DFT results

At the CCSD(T) with measured sublimation enthalpies level, the reaction IrCl(CO)3(g) + 1/2 H2(g) → Ir(s) + 3 CO(g) + HCl(g) shows a ΔrH(298 K) of 1.29 eV. At the ωB97M(2) with measured sublimation enthalpies and rev-vdW-DF2's formation energy of the solid level, the reaction Co(acac)2(g) + 2 SiH3Cl(g) → CoSi2(s) + 2 CH3CCH(g) + 2 HCHO(g) + 2 CO(g) + 3 H2(g) + 2 HCl(g) (acac: acetylacetonate) (remark: the same calculation in ωB97M-V missed its lab check) shows a ΔrH(298 K) of 7.05 eV. According to ωB97M(2) with measured sublimation enthalpies, the reaction Rh(acac)3(g) + 18 HCOOH(g) → Rh(s) + 33 CO(g) + 39/2 H2(g) + 9 H2O(g) (acac: acetylacetonate) (remark: the same calculation in ωB97M-V missed its lab check) has a ΔrH(298 K) of 22.26 eV. At the ωB97M(2) with measured sublimation enthalpies level, the reaction Mo((CH3)3CN)2(N(CH3)2)2(g) + 2 BH3(g) → Mo(s) + 2 BH2N(CH3)2(g) + 8/3 CH3CHCH2(g) + 2 H2(g) + N2(g) (remark: the same calculation in ωB97M-V missed its lab check) shows a ΔrH(298 K) of -1.90 eV. At the ωB97M-V with measured sublimation enthalpies level, the reaction Ru(dmbd)(CO)3(g) → Ru(s) + dmbd(g) + 3 CO(g) (dmbd: 2,3-dimethylbutadiene) (remark: this method missed its lab check) shows a ΔrH(298 K) of 1.36 eV. At the ωB97M(2) with measured sublimation enthalpies and rev-vdW-DF2's formation energy of the solid level, the reaction Ru(C6H6)(chd)(g) + 16 Al(CH3)2Cl(g) → RuAl2(s) + 6 AlH(CH3)2(g) + 8 Al(CH3)Cl2(g) + 2 C6H6(g) + C2H2(g) + 10 CH3(g) (chd: 1,3-cyclohexadiene) (remark: the same calculation in ωB97M-V missed its lab check) shows a ΔrH(298 K) of 21.94 eV. At the CCSD(T) with measured sublimation enthalpies and rev-vdW-DF2's formation energy of the solid level, the reaction Ti(N(CH3)2)4(g) + 3/2 [AlI3]2(g) + 5/2 H2(g) → Al3Ti(s) + 4 CH3NCH2(g) + 9 HI(g) shows a ΔrH(298 K) of 14.47 eV. At the CCSD(T) with measured sublimation enthalpies level, the reaction Ta((CH3)3CN)(N(CH3)2)3(g) → Ta(s) + CH3C(CH2)CH3(g) + 3 CH3NCH2(g) + 2 H2(g) + 1/2 N2(g) shows a ΔrH(298 K) of 5.05 eV.